Computed values

free-standing 2H-MoS2 monolayer with Na at the Mo site was studied in HSE06 (remark: the spin is unsure; such sites, shapes and spins missed their lab check), where its net spin moment (charge -1) equals 2 μB.
Within HSE06, interstitial H near the interface of amorphous Al2O3 on amorphous InGaZn4O7 (6.9 Å into the amorphous InGaZn4O7 from interface 2, bonded to 1 O at charge +1, bonded to 1 In + 1 Zn at charge -1) (remark: one site in one model) is found to have a net spin moment (charge state -1) of 0.00 μB, a length of the H atom's shortest bond, to Zn (charge state -1) of 1.803 Å and an intrinsic atomic orbital (IAO) charge of the H atom (charge state -1) of -0.36 e.
an As dangling bond (backed by one As, one Ga and one In) with added F near the interface of Al2O3 on As-terminated In0.5Ga0.5As(001) (in In0.5Ga0.5As, 1.3 Å from the lower As-terminated In0.5Ga0.5As(001)/Al2O3 interface (no. 2)) was studied in HSE06 (remark: one site in one model; the passivant doesn't stay bonded at the defect; the defect moves or rebonds away from this site), where its net spin moment (charge state -2) equals 0.00 μB, its length of the F atom's shortest bond, to Al (charge state -2) equals 1.697 Å and its intrinsic atomic orbital (IAO) charge of the F atom (charge state -2) equals -0.60 e.
interstitial H near the a-SiO2/a-InGaZnO4 interface (1.9 Å from interface 2 in a-InGaZnO4, bonded to 1 O for q = +1 and to 1 O for q = -1) was studied in HSE06 (remark: one site in one model; the H stays a proton, with its electrons on the stack's own atoms), where its net spin moment (charge state 0) equals 1 μB, its length of the H atom's shortest bond, to O (charge state 0) equals 0.995 Å, its intrinsic atomic orbital (IAO) charge of the H atom (charge state 0) equals 0.39 e and its largest Hirshfeld spin of one atom, on Ga (charge state 0) equals 0.31 μB.
Within HSE06, a vacancy of Se beside a vacancy of Se in the same plane in free-standing monolayer 1T-PtSe2 (remark: the spin is unsure; may be a broken-symmetry spin state; such sites, shapes and spins missed their lab check) is found to have a net spin moment (charge -2) of 0.0 μB.
Within HSE06, an O_3≡Si• defect near the SiO2/Si(001) interface (model 4) (at a depth of 3.8 Å in amorphous SiO2 from interface 1) (remark: one site in one model) is found to have a net spin moment (charge state -1) of 0.00 μB, a length of the Si atom's shortest bond, to O (charge state -1) of 1.733 Å and an intrinsic atomic orbital (IAO) charge of the Si atom (charge state -1) of 0.87 e.
Within HSE06, missing O atom with 2 F atoms added, near the boundary of amorphous HfO2 on amorphous In2O3 (at a depth of 0.6 Å in amorphous In2O3 from interface 1) (remark: one site in one model) is found to have a net spin moment (charge state +2) of 0.00 μB.
an O vacancy near the interface of m-HfO2(001) on a-SiO2 (0.5 Å into the monoclinic HfO2 from interface 2, at a site bonded to 2 Hf + 1 Si) was studied in HSE06 (remark: one site in one model), where its net spin moment (charge state +1) equals 1 μB, its shortest distance across the vacancy, Hf-Hf (charge state +1) equals 4.58 Å and its largest Hirshfeld spin of one atom, on Si (charge state +1) equals 0.69 μB.
Within HSE06, free-standing 2H-WSe2 monolayer with Ir at the W site (remark: such sites, shapes and spins missed their lab check) is found to have a net spin moment (charge +2) of 1 μB, a distance from the Ir atom to its nearest neighbour, Se (charge +2) of 2.45 Å, a Bader charge of the Ir atom (charge +2) of -0.03 e, a net spin moment (charge +1) of 0.0 μB, a distance from the Ir atom to its nearest neighbour, Se (charge +1) of 2.43 Å and a Bader charge of the Ir atom (charge +1) of -0.03 e.
N on C's site with added H near the interface of SiO2 on 4H-SiC(11-20) (2.4 Å deep in the 4H-SiC, measured from interface 1) was studied in HSE06 (remark: one site in one model; the passivant doesn't stay bonded at the defect), where its net spin moment (charge state 0) equals 0.00 μB.
an N vacancy with added 2 F near the interface of Al2O3 on GaN(0001) (1.5 Å into the GaN from interface 1, the Ga face, (0001), of GaN against Al2O3) was studied in HSE06 (remark: one site in one model), where its net spin moment (charge state +1) equals 0.00 μB.
a near-interface Si vacancy in SiO2/Si0.75Ge0.25(001) with the Si0.75Ge0.25 strained to match Si (distance into Si0.75Ge0.25 from interface 2: 0.6 Å, first coordination shell of 2 O and 2 Si) was studied in HSE06 (remark: one site in one model), where its net spin moment (charge state -1) equals 1 μB, its shortest distance across the vacancy, O-Si (charge state -1) equals 1.64 Å and its largest Hirshfeld spin of one atom, on Si (charge state -1) equals 0.55 μB.
an excess Mg atom in a SiC:H dielectric with 42% H (total cell charge +1, mean over cells of the lowest-energy site) was studied in r2SCAN (remark: the glass is a bond-switching model; charge or spin leaves the guest in some cells), where its net spin moment equals 1 μB.
Within HSE06, a Ge•(Si₂Ge) dangling bond near the relaxed Si0.5Ge0.5(001)/SiO2 boundary (depth in Si0.5Ge0.5 = 0.5 Å, relative to interface 2) (remark: one site in one model) is found to have a net spin moment (charge state 0) of 1 μB, a length of the Ge atom's shortest bond, to Si (charge state 0) of 2.361 Å, an intrinsic atomic orbital (IAO) charge of the Ge atom (charge state 0) of -0.08 e and a largest Hirshfeld spin of one atom, on Ge (charge state 0) of 0.59 μB.
In on Si's site in free-standing monolayer MoSi2N4 was studied in HSE06 (remark: such sites, shapes and spins missed their lab check), where its net spin moment (charge -2) equals 1 μB, its distance from the In atom to its nearest neighbour, N (charge -2) equals 2.12 Å and its Bader charge of the In atom (charge -2) equals 1.16 e.
Within HSE06, an N vacancy near the interface of Si3N4 on the polar faces of GaN (1.4 Å into the GaN from interface 1, the Ga face, (0001), of GaN against Si3N4, at a site bonded to 4 Ga) (remark: one site in one model) is found to have a net spin moment (charge state +2) of 1 μB, a shortest distance across the vacancy, Ga-Ga (charge state +2) of 3.36 Å and a largest Hirshfeld spin of one atom, on Ga (charge state +2) of 0.15 μB.
Within HSE06, O_S in free-standing monolayer 1T-SnS2 (remark: such sites, shapes and spins missed their lab check) is found to have a net spin moment (charge +2) of 0.0 μB, a distance from the O atom to its nearest neighbour, Sn (charge +2) of 2.13 Å, a Bader charge of the O atom (charge +2) of -1.25 e, a net spin moment (charge 0) of 0.0 μB, a distance from the O atom to its nearest neighbour, Sn (charge 0) of 2.15 Å and a Bader charge of the O atom (charge 0) of -1.27 e.
Br on S's site in free-standing monolayer 2H-WS2 was studied in HSE06 (remark: such sites, shapes and spins missed their lab check), where its net spin moment (charge +1) equals 0.0 μB, its distance from the Br atom to its nearest neighbour, W (charge +1) equals 2.59 Å, its Bader charge of the Br atom (charge +1) equals -0.38 e, its net spin moment (charge 0) equals 1 μB, its distance from the Br atom to its nearest neighbour, W (charge 0) equals 2.62 Å and its Bader charge of the Br atom (charge 0) equals -0.42 e.
Within HSE06, a Si dangling bond (backed by three Si, a centre of the Pb family) with added F near the interface of Si4O5N2 on a Si(001) substrate (0.9 Å from interface 1 on the Si side) (remark: one site in one model) is found to have a net spin moment (charge state 0) of 0.00 μB, a length of the F atom's shortest bond, to Si (charge state 0) of 1.641 Å and an intrinsic atomic orbital (IAO) charge of the F atom (charge state 0) of -0.56 e.
interstitial H near the interface of amorphous HfO2 on amorphous InGaZnO4 (3.3 Å into the amorphous HfO2 from interface 2, bonded to 1 O at charge +1, bonded to 1 Hf + 1 In at charge -1) was studied in HSE06 (remark: one site in one model; its depth differs with its charge), where its net spin moment (charge state -1) equals 0.00 μB, its length of the H atom's shortest bond, to In (charge state -1) equals 1.723 Å and its intrinsic atomic orbital (IAO) charge of the H atom (charge state -1) equals -0.17 e.
Within HSE06, interstitial O near the interface of amorphous HfO2 on amorphous In3GaZn2O8 (1.8 Å into the amorphous In3GaZn2O8 from interface 1, bonded to 1 Hf + 1 In + 1 O at charge +2, bonded to 2 Hf + 1 Zn at charge -2) (remark: one site in one model; its depth differs with its charge) is found to have a net spin moment (charge state +1) of 1 μB, a length of the O atom's shortest bond, to O (charge state +1) of 1.309 Å, an intrinsic atomic orbital (IAO) charge of the O atom (charge state +1) of -0.21 e and a largest Hirshfeld spin of one atom, on O (charge state +1) of 0.49 μB.
Within HSE06, a germanium dangling bond with three germanium neighbors after hydrogen addition, close to the interface of HfO2 with Ge(001) (0.6 Å from the bottom HfO2/Ge(001) interface (interface 2), on the Ge side) (remark: one site in one model) is found to have a net spin moment (charge state 0) of 0.00 μB.
Within HSE06, missing O atom with 2 H atoms added, near the boundary of amorphous Al2O3 on amorphous InGaZnO4 (at a depth of 0.4 Å in amorphous Al2O3 from interface 2) (remark: one site in one model) is found to have a net spin moment (charge state 0) of 0.00 μB.
an O vacancy with added H near the interface of amorphous Al2O3 on amorphous In3GaZn2O8 (0.6 Å into the amorphous In3GaZn2O8 from interface 2) was studied in HSE06 (remark: one site in one model; the passivant doesn't stay bonded at the defect), where its net spin moment (charge state +3) equals 0.00 μB, its length of the H atom's shortest bond, to O (charge state +3) equals 0.989 Å and its intrinsic atomic orbital (IAO) charge of the H atom (charge state +3) equals 0.40 e.